Ca4Rh7Sb6 (space group Im-3m); DFT (r2SCAN); 400–700 nm absorption cross section per volume of a sphere in water in the small-particle limit: 20 μm²/μm³; 700–1350 nm absorption cross section per volume of a sphere in water in the small-particle limit: 5.0 μm²/μm³
Fe3VSc2 (space group P6_3/mmc); DFT (r2SCAN); 400–700 nm absorption cross section per volume of a sphere in water in the small-particle limit: 13 μm²/μm³; 700–1350 nm absorption cross section per volume of a sphere in water in the small-particle limit: 4.7 μm²/μm³
Pd3Te2Se6 (space group R-3); DFT (r2SCAN); 400–700 nm absorption cross section per volume of a sphere in water in the small-particle limit: 18 μm²/μm³; 700–1350 nm absorption cross section per volume of a sphere in water in the small-particle limit: 9.4 μm²/μm³
Ca2MgCu2 (space group Immm); DFT (r2SCAN); 400–700 nm absorption cross section per volume of a sphere in water in the small-particle limit: 38 μm²/μm³; 700–1350 nm absorption cross section per volume of a sphere in water in the small-particle limit: 3.9 μm²/μm³
Zr5Ga2C3 (space group R-3m); DFT (r2SCAN); 400–700 nm absorption cross section per volume of a sphere in water in the small-particle limit: 15 μm²/μm³; 700–1350 nm absorption cross section per volume of a sphere in water in the small-particle limit: 6.1 μm²/μm³
RhV (space group Cmmm); DFT (r2SCAN); 400–700 nm absorption cross section per volume of a sphere in water in the small-particle limit: 7.2 μm²/μm³; 700–1350 nm absorption cross section per volume of a sphere in water in the small-particle limit: 2.5 μm²/μm³
Zn2Pd8Se (space group Immm); DFT (r2SCAN); 400–700 nm absorption cross section per volume of a sphere in water in the small-particle limit: 18 μm²/μm³; 700–1350 nm absorption cross section per volume of a sphere in water in the small-particle limit: 4.8 μm²/μm³
Pd7Sc3 (space group C2/m); DFT (r2SCAN); 400–700 nm absorption cross section per volume of a sphere in water in the small-particle limit: 11 μm²/μm³; 700–1350 nm absorption cross section per volume of a sphere in water in the small-particle limit: 5.4 μm²/μm³